Computed values

PBE predicts that BiTlCs₂Br₆ [Fm3̄m] ((001) plane strained biaxially by -1.5%) has an energy difference ΔE with respect to the unstrained lattice of 2.460 meV atom⁻¹ and an average in-plane normal stress (+ tensile, − compressive) of -0.590 GPa.

WC gives PdNi₃Mn₄ [Im3̄m] (at the lattice parameters of Mn₄Zn₃Pd) a magnetic moment per atom of 0.00 Bohr magnetons per atom.

GLLB-SC predicts that GeSi₂N₄ [P2₁/m] (at the lattice parameters of SnSi₂N₄) has a calculated band-gap energy of 4.18 eV.

AM05 gives Al₂YLaO₆ [I4̄2m] (remark: doubtful: it includes the strain energy of another functional's geometry) an E_form of -3.25 eV per atom.